DFT results

Formula  Case  Functional  Remark  Result
a 3-atom Ni cluster on TiN(111), with a full layer of NH in the places of the next N  lowest form found, unreacted with the surface  RPBE  the same calculation in r2SCAN+rVV10 missed its lab check; a cluster reacted with the surface in this method; an idealized termination  E_b = [n E_adatom/slab − E_cluster/slab − (n − 1) E_slab]/n 0.43 eV; energy per metal atom referenced to the bulk phase of the metal 1.39 eV; binding energy per atom relative to free atoms (positive = bound) 2.74 eV
adsorbed Cu cluster of size n = 5 on Si(111) whose top Si atoms each carry one H  lowest-energy structure found, unreacted with the surface  rev-vdW-DF2  the same calculation in r2SCAN+rVV10 missed its lab check; an atom lies within the surface; includes the cost of raising sunken adatoms to the surface; a larger cell may hold a lower, longer shape; rests on an intact structure that is metastable against reacting with the surface  E_b = [n E_adatom/slab − E_cluster/slab − (n − 1) E_slab]/n 0.53 eV; E_(N−1) + E_1 − E_N (adsorbed clusters and isolated adatom) 0.55 eV